Within rev-vdW-DF2, RhOCp adsorbed on Rh(211) (remark: this method missed its lab check; a bond is so stretched that an adsorbate may be little more than its pieces) is found to have a ΔE_form (ref. Rh(s), CH₄(g), H₂O(g), H₂(g)) of 3.87 eV.
atomic N adsorbed on Ru(0001) precovered with 5.9 N per nm² (1.02 nm² cell) was studied in rev-vdW-DF2 (remark: this method missed its lab check on clean surfaces), where its E_f (vs. NH₃(g), H₂(g)) equals 0.69 eV and its adsorption energy relative to that on the clean surface (positive = destabilized) equals 1.06 eV.
Within r2SCAN, an N vacancy near the interface of SiO2 on Si3N4 (5.8 Å into the amorphous Si3N4 from interface 1, at a site bonded to 3 Si, Fermi level at the VBM of amorphous Si3N4, against N2 molecules) (remark: one site in one model; probably a metastable form; not checked against measurements) is found to have a formation energy, charge state -1 of 4.87 eV.
Within HSE06, Cl_O in amorphous In-Ga oxide (In:Ga = 2:1) (at an O site originally bonded to Ga at 1.85 Å, In at 2.17 Å, In at 2.18 Å, Ga at 2.23 Å, Fermi level at the conduction band minimum, against ½Cl2 and ½O2) (remark: a learned potential made the glass; not checked against measurements; one site in one model) is found to have a formation energy of the defect in the +1 charge state of 1.95 eV and a formation energy of the defect in the -1 charge state of 3.70 eV.
CHCHCC adsorbed on the (110) facet of Al₃Ta with Al as the terminating layer was studied in optB88-vdW//rev-vdW-DF2 (remark: the same calculation in rev-vdW-DF2 missed its lab check), where its E_f (vs. CH₄(g), H₂(g)) equals 5.35 eV.
Within rev-vdW-DF2, CH₂CNCH on the (111) surface of iridium (remark: this method missed its lab check) is found to have a formation energy E_f with respect to gaseous CH₄, NH₃ and H₂ of 3.52 eV.
self-localized holes in the peroxide configuration (q = +2) in an amorphous In-Zn-O network with 1 In to every 3 Zn (on atoms within a few Å of an O site at the top of the valence band, originally bonded to Zn at 1.98 Å, Zn at 1.98 Å, In at 2.07 Å, Zn at 2.14 Å, Fermi level at the conduction band minimum, against the perfect film) was studied in r2SCAN (remark: a learned potential made the glass; not checked against measurements, and a related check on crystals missed; one site in one model; the holes would rather be in the valence band), where its formation energy of the defect in the +2 charge state equals 2.22 eV.
Within r2SCAN, an O vacancy near the interface of amorphous Al2O3 on amorphous InGaZn4O7 (5.0 Å into the amorphous InGaZn4O7 from interface 2, at a site bonded to 1 Ga + 3 In + 1 Zn, Fermi level at the VBM of amorphous InGaZn4O7, against O2 molecules) (remark: one site in one model; not checked against measurements) is found to have a formation energy, charge state +1 of 2.00 eV and a formation energy, charge state 0 of 3.39 eV.
Within rev-vdW-DF2, c-[CH₂CH₂CHCHCH] adsorbed on NiSi₂(111) with Si termination (remark: this method missed its lab check) is found to have an E_f (vs. CH₄(g), H₂(g)) of 4.08 eV.
Within rev-vdW-DF2, a CH₃CH surface species on tetragonal MoSi₂(110) with Mo and Si in the outermost layer (remark: this method missed its lab check) is found to have an E_f (vs. CH₄(g), H₂(g)) of 1.16 eV.
Within HSE06, oxygen vacancy (V_O) close to the interface between amorphous HfO₂ and amorphous Al₂O₃ (in a-HfO₂ 5.2 Å from interface 2, at a site bound to 4 Hf, Fermi energy at the a-HfO₂ valence-band edge, against the isolated O₂ molecule) (remark: one site in one model; a lower structure may be missing; not checked against measurements) is found to have a formation energy, charge state +2 of -1.28 eV.
N on O's site in amorphous InGaZnO4 of low density (5.24 g/cm³) (at an O site originally bonded to Ga at 1.81 Å, Ga at 1.85 Å, Zn at 2.01 Å, Fermi level at the conduction band minimum, against ½N2 and ½O2) was studied in HSE06 (remark: a learned potential made the glass; not checked against measurements, and a related check on crystals missed; one site in one model; may include the glass's own relaxation), where its formation energy of the defect in the +1 charge state equals 5.87 eV.